Computed values

1. pristine monoclinic HfO2(001), C atom (in CHO2; bonded to H and 2 O) of reacted HCOOH (split into CHO2 (on Hf) and H (on O)), adsorption density 0.95 nm⁻²: r2SCAN ΔSCF on r2SCAN+rVV10 geometries (remark: not checked against measurements; the surface is metastable, as it has a lower form; other products may be lower; less sure, as electrons probably drifted into a level that the hole pulls down) C 1s BE relative to that of C coordinated to H and 2 O in HCOOH vapor -0.89 eV, final-state (screening) contribution to the C 1s binding-energy shift relative to C bonded to H and 2 O in gaseous HCOOH -2.31 eV
2. SiO2 on GaN(1-100), N atom (bonded to 4 Ga at 1.88 to 2.01 Å; 3.3 Å from the defect's centre; 3.4 Å into the GaN from the interface) at an N vacancy (charge +3; 4.4 Å into the GaN from the interface) in a stack: HSE (remark: one small model of the interface) N IAO charge (ground state) -0.84 e
3. reactant complex of the gas-phase abstraction Cu(dmap)2 + CH3 → Cu(CH3N(CH3)CH2C(CH3)O)(dmap) + CH4, singlet; dmap: 1-dimethylamino-2-propoxide: ωB97X-D3(BJ) relative entropy at 298 K and 1 bar (vs. separated reactants) -160.1 J/(mol K), bond length d_Cu–C of the additional bond between the two reacting species 1.91 angstrom, Mayer bond order (MBO) of the additional Cu–C bond linking the reactants 0.99, net Hirshfeld charge on the first reactant moiety 0.08 e
4. Si(100)-(2×1):H,OH (one of each per dimer, OH at the same end of every dimer in a row), band of the Si-O stretch of OH bonded to Si (mixed with the motion of the slab's own bonds; 4 modes per cell), simulation cell of 1.2 nm²: r2SCAN+rVV10 bond length averaged over the stretching bonds 1.667 angstrom, Cartesian interatomic force constant along the bond 23.5 eV/Å²
5. monoclinic (P21/c) Hf0.5Zr0.5O2 with Sc on 6.25% of cation sites and H on 3.12% of anion sites, zero stress, one Hf15Zr15Sc2O62H2 special quasirandom structure (SQS): r²SCAN (remark: not checked against measurements) ⟨ε∞⟩ 4.69
6. added In atom in a-Zr2Al2O7, charge state +3, averaged over cells: HSE06 on r2SCAN geometries (remark: not checked against measurements; a learned potential made the glass; a lower path may be missing) activation barrier for moving 10 Å from the ground-state site 3.87 eV
7. MgO (Fm-3m), B on O's site, neutral, 3 unpaired electrons, 1e20 defects/cm³: r2SCAN + T-matrix and Boltzmann transport (remark: this method missed its lab check; leaves out scattering by the defect's spin or reorientation) average phonon-defect scattering rate at 2 THz 0.076 ns⁻¹, average phonon-defect scattering rate at 3 THz 0.48 ns⁻¹, average phonon-defect scattering rate at 4 THz 1.9 ns⁻¹, average phonon-defect scattering rate at 6 THz 18 ns⁻¹, average phonon-defect scattering rate at 8 THz 140 ns⁻¹, average phonon-defect scattering rate at 12 THz 140 ns⁻¹
8. molybdenum (Mo) (Im-3m), ordered alloy with Nb substituting for 1 of 16 Mo atoms, neutral Mo15Nb supercell, space group Pm-3m, uniaxial tension along [100], transverse stresses relaxed: r²SCAN true stress at 1% elongation 3.92 GPa, true stress at 2.5% elongation 9.33 GPa, true stress at 5% elongation 17.5 GPa, true stress at 7.5% elongation 24.3 GPa, true stress at 10% elongation 29.0 GPa, true stress at 12.5% elongation 31.0 GPa